Computed values

Task: estimate the transition-state theory on PBEsol with r2SCAN+rVV10's prefactor result for a lone Bi adatom on stepped Zn(0001) at the B step (triangular microfacet) (remark: the same calculation in r2SCAN+rVV10 missed its lab check on barriers; the adatom is metastable, as it's lower once it enters or rearranges the surface).
Answer: jump rate per path over the step edge to the lower terrace at 25 °C 0.23 s⁻¹, jump rate per path over the step edge to the lower terrace at 100 °C 90 s⁻¹, jump rate per path over the step edge to the lower terrace at 250 °C 81000 s⁻¹ and jump rate per path over the step edge to the lower terrace at 400 °C 3.5e+06 s⁻¹

Q: What does HSE06 on r2SCAN geometries give for a hydroxyl's O at interstitial H (charge -1; with two electrons trapped on metals) in a-InGaZnO (In:Ga:Zn = 1:1:4) (remark: such values missed their lab check; a learned potential made the glass; most sites may ionize in a larger cell; some sites aren't minima in HSE06; some sites include a lasting rearrangement of the glass; most sites are probably less stable than at charge +1)?
A: The absolute value of C_Q(¹⁷O), averaged over 26 sites is 5.39 MHz, the smallest magnitude of C_Q = e²qQ/h for ¹⁷O among 26 sites is 2.72 MHz, the max abs(C_Q) of ¹⁷O over 26 sites is 7.75 MHz, the standard deviation (1σ) of the magnitude of the ¹⁷O quadrupolar coupling constant C_Q over 26 sites is 1.22 MHz, the mean absolute nuclear quadrupole coupling constant C_Q of oxygen-17 across the 5 sites bonded to 1 gallium and 2 zinc neighbours is 5.36 MHz and the mean absolute nuclear quadrupole coupling constant C_Q of oxygen-17 across the 3 sites bonded to 1 indium and 1 zinc neighbours is 6.19 MHz.

Task: estimate the PBEsol on HSE06 geometries result for Co on La's site in hexagonal La2O3 [P-3m1] (charge -1, spin 3/2, about C3v symmetry, nucleus: Co with 4 O at 2.00 to 2.08 Å, part of the defect and with the most spin) (remark: transition-metal guests' couplings missed their lab check; the orbital term is left out, and may be large).
Answer: A_iso(⁵⁹Co) -82.5 MHz and anisotropic ⁵⁹Co hyperfine parameter b (A∥ = a + 2b) -53.7 MHz

Task: estimate the PBEsol on HSE06 geometries result for a complex of a Ca substitutional on Al and an Y substitutional on Al (Ca_Al–Y_Al) in alpha-aluminum(III) oxide [R-3c, No. 167] (charge 0, spin 1/2, about C1 symmetry, nucleus: Al with 6 O at 1.84 to 1.98 Å, 1.98 Å from the atom with the most spin).
Answer: ²⁷Al CQ 5.26 MHz and Voronoi atomic spin population ρ 0.001 electrons

Task: estimate the r2SCAN+rVV10//rev-vdW-DF2 result for CH2 on O/Ru(0001) at an O precoverage of 11.8 atoms/nm² (supercell area of 1.02 nm²) (remark: the same calculation in rev-vdW-DF2 missed its lab check on clean surfaces).
Answer: formation energy referenced to gas-phase CH4 and H2 1.27 eV and adsorption energy difference from the bare surface (positive if weaker) 0.90 eV

Q: What does r2SCAN+rVV10 give for 6L-WSe2, AbA CaC AbA CaC AbA BcB stacked (stacking written from the bottom layer up, anion sites capitalized) (remark: not checked against measurements)?
A: The Γ-point valence band edge referenced to the upper vacuum level is -5.119 eV, the share of the VBM partial charge density in layer 1 from the bottom is 2 %, the share of the VBM partial charge density in layer 2 from the bottom is 13 %, the share of the VBM partial charge density in layer 3 from the bottom is 27 %, the share of the VBM partial charge density in layer 4 from the bottom is 28 % and the share of the VBM partial charge density in layer 5 from the bottom is 23 %.

Q: What does PBE0-D3(BJ)/SMD//B3LYP-D4 give for the aqueous reaction CH3C(O)OOH + SiF3(Si(GeH3)(SiH3)2) → CH3COOH + SiF3(OSi(GeH3)(SiH3)2) (undissociated molecules at 1 mol/L in pure water, no explicit solvent) (remark: checked against only a few measurements)?
A: The reaction Gibbs energy ΔrG at 25 °C is -476.1 kJ mol⁻¹.

Q: What does r2SCAN ΔSCF on r2SCAN+rVV10 geometries give for a B atom (bonded to 3 F, and to O of the surface) of intact adsorbed BF3 on aminated monoclinic HfO2(001), with 3.8 bridging NH2 and 3.8 bridging OH per nm² (coverage 0.95 per nm²) (remark: its lab check passed, but had no case like this; the surface is metastable, as it has a lower form)?
A: The B 1s BE (vs. E_vac of the adsorbate-free surface, one-point calibration to experiment) is 198.51 eV.

Task: estimate the DFT (r2SCAN) result for Pd on Ti's site in amorphous Ru50Ti50 (mean over sites) (remark: a learned potential made the glass).
Answer: QTAIM charge of Pd -0.80 e, atomic volume of Pd from Bader analysis 17.6 Å3, magnetic moment on Pd 0 Bohr magnetons and d_min(Pd–X), X = any neighbouring atom 2.45 Å

Q: What does ωB97M-V/C-PCM//B3LYP-D4 with no outer waters give for the reaction [Hf(OH)6]²⁻ + C6H5NO2 ⇌ [Hf(C6H4NO2)(OH)5]²⁻ + H2O in aqueous solution (ligand, in any protonation state: picolinate) (remark: not checked against measurements, and ωB97M-V/SMD's mean absolute error on binding constants is 9.3 log units)?
A: The log10(Keq) at T = 25 °C is 9.2.

Task: estimate the LAK on r2SCAN+rVV10 geometries result for hexagonal 2H-WSe2 (P63/mmc) with Se sites 1.56% occupied by Br (5.0×10²⁰ dopants/cm³) (layered bulk, neutral dopants in a periodic supercell, undoped r2SCAN+rVV10 lattice parameters, without SOC) (remark: not checked against measurements).
Answer: total spin moment per impurity 0.47 Bohr magnetons, μ(Br) 0.01 Bohr magnetons and spin moment on the atoms adjacent to Br 0.34 Bohr magnetons

Task: estimate the r2SCAN+rVV10 result for the etch step (*Ge)2GeBr2 + H2O(g) → (*Ge)GeBr2(OH) + *GeH (H2O breaking the Ge-Ge back bond; once the site has reacted with 1 Br2) on germanium (100) surface in the 2×1 reconstruction with one bromine atom at each end of every dimer (cell area 1.28 nm²) (remark: not checked against measurements; includes the strain of a crowded layer; one ligand starts as a bridge to another atom; other bonds change too).
Answer: product energy relative to the separated reactants -0.50 eV

Q: What does HSE06 ΔSCF on r2SCAN+rVV10 geometries give for an N atom (bonded to 2 C and Hf; one of 2 alike) of intact adsorbed Hf(NMe2)4 on (0001) face of wurtzite-structure ZnO after hydroxylation, carrying 5.6 OH bridges per nm² (coverage 0.92 × 10¹⁴ cm⁻²) (remark: its lab check passed, but had no case like this; the slab has an unscreened polarization field; the slab's own field lowers the top's lines by roughly 0.2 eV against the substrate's; a bond of the surface opens)?
A: The N 1s BE (vs. E_vac of the adsorbate-free surface, one-point calibration to experiment) is 400.27 eV.

Q: What does DFT (r2SCAN) give for V_Si near the interface of SiO2 on the 4H polytype of SiC, (1-100) face (2.1 Å into the 4H-SiC from interface 2, at a site bonded to 4 C, Fermi level at the VBM of 4H-SiC, against Si) (remark: one site in one model; the defect moves or rebonds away from this site; includes a wider rearrangement of the stack; not checked against measurements)?
A: The defect formation energy in charge state +2 is 3.43 eV, the defect formation energy in charge state +1 is 4.20 eV and the defect formation energy in charge state 0 is 6.34 eV.

Q: What does DFT (r2SCAN) give for a Zn atom (bonded to 4 O; 2.70 Å from the defect) at interstitial H (charge -1; as H on metal; nearest metals Zn at 1.6 Å, In at 2.0 Å, In at 2.7 Å, Zn at 2.7 Å and Zn at 2.8 Å) in amorphous In-Zn oxide (In:Zn = 1:1) (remark: not checked against measurements; a learned potential made the glass; usually not the lowest form at this charge; includes a lasting rearrangement of the glass; without the cell's charged background, about 0.2 eV higher per unit of positive charge; with the core hole its sign may differ)?
A: The initial-state Zn 1s core-level binding energy shift relative to the Zn average in the defect-free film is 0.41 eV and the initial-state Zn 1s core-level binding energy shift relative to the same atom in the defect-free structure is 0.21 eV.

Q: What does PBEsol on HSE06 geometries give for a complex of a C substitutional on N and a B monovacancy (C_N–V_B) in cubic boron nitride (charge state 0, S = 1, approximately C_3v symmetry) (remark: such values missed their lab check; not corrected for spin contamination)?
A: The spin-spin dipolar zero-field splitting parameter D is 3475 MHz and the spin-spin ZFS parameter abs(ESS) is 0.00 MHz.

Task: estimate the hybrid DFT (HSE06) result for a complex of a Ge substitutional on Si and a N substitutional on O (Ge_Si–N_O) in α-quartz silicon(IV) oxide [P3_221, No. 154] (ground-state structure at each charge state q) (remark: the supercell may bias an open shell's anisotropy; not checked against measurements).
Answer: defect level E(0/-1) − Ev, hydrostatic strain with ΔV/V₀ = -1.5% 3.604 eV, defect level E(0/-1) − Ev, hydrostatic strain with ΔV/V₀ = +1.5% 3.587 eV, thermodynamic transition level ε(0/-1) relative to the valence band maximum under -2% biaxial strain in the (001) plane 3.619 eV, thermodynamic transition level ε(0/-1) relative to the valence band maximum under +2% biaxial strain in the (001) plane 3.561 eV, CTL (0/-1) from the valence band edge at -1% strain, [100] uniaxial loading, most favourable orientation 3.604 eV and CTL (0/-1) from the valence band edge at +1% strain, [100] uniaxial loading, most favourable orientation 3.582 eV

Task: estimate the DFT (PBEsol) result for In segregated at the Σ5 (310)[001] symmetric tilt grain boundary in fcc Ir (one impurity atom per 0.94 nm²) (remark: the same calculation in r2SCAN missed its lab check).
Answer: ΔE_seg for the most stable segregation site, bulk Ir substitutional reference (negative = attractive) -1.24 eV

Task: estimate the LAK on r2SCAN geometries result for an O atom (bonded to 4 In; 3.51 Å from the defect) at interstitial H (charge -1; as a hydroxyl; nearest metals In at 2.3 Å, In at 2.6 Å, In at 2.7 Å, In at 2.9 Å and In at 3.0 Å) in amorphous In2O3 (remark: such values missed their lab check; a learned potential made the glass; metals trap two of the electrons, and in HSE06 such forms are almost never as stable as charge +1; includes a lasting rearrangement of the glass; the sign means little, as η is near 1).
Answer: C_Q (e²qQ/h) of ¹⁷O -1.19 MHz

Q: What does PBEsol on HSE06 geometries give for a complex of a Hf substitutional on Al and an Y substitutional on Al (Hf_Al–Y_Al) in aluminium nitride (charge -1, spin 1, about Cs symmetry, nucleus: Al with 4 N at 1.88 to 1.90 Å, 5.44 Å from the atom with the most spin, mean of 2 alike) (remark: the isotropic part lacks core polarization)?
A: The isotropic component of the aluminum-27 hyperfine interaction is 8.19 MHz and the ²⁷Al anisotropic hyperfine constant b (A∥ = a + 2b) is 0.40 MHz.

Task: estimate the optB86b-vdW on r2SCAN geometries result for Be migration by the vacancy mechanism in TiC [Fm-3m] (on Ti's site, paired with a vacancy of Ti) (remark: not checked against measurements).
Answer: binding energy of the solute–vacancy pair (positive values mean binding) 1.38 eV

Task: estimate the rev-vdW-DF2 result for cyclo[C(CH3)(SiI2)CHCHCHCH]* → (MeCp)* + SiI2* on the Si-terminated ZrSi2(021) surface (axes c < a < b) (remark: not checked against measurements).
Answer: reaction energy relative to isolated adsorbed species, without coadsorbate interactions -0.76 eV

Task: estimate the r2SCAN ΔSCF on HSE06 geometries result for a Si atom (bonded to 3 N at 1.75 to 1.83 Å and 1 Si at 2.57 Å; 1.3 Å from the defect's centre; 3.3 Å into the amorphous Si3N4 from the interface at the N face (000-1) of GaN) at an N vacancy (charge +1; 4.0 Å into the amorphous Si3N4 from the interface at the N face (000-1) of GaN) in a stack of Si3N4/GaN (polar faces) (remark: atoms' shifts narrowly missed their lab check; one small model of the interface; the frozen core made Si's shifts 12% too large in test molecules).
Answer: ΔBE(Si 2p) vs. the interior mean of defect-free amorphous Si3N4 -0.50 eV

Task: estimate the BEEF-vdW on rev-vdW-DF2 geometries result for an ordered monolayer of the alcohol C10H5F17O (R-OH → RO* + H*, R = 1H,1H,2H,2H-perfluorodecyl, H* on a surface anion) on bare rutile SnO2(110) (1.86 molecules per nm², 2 per cell) (remark: not checked against measurements; sensitive to the slab's thickness).
Answer: ΔE_rxn per molecule (vs uncoated surface + gas, negative if favourable) -2.24 eV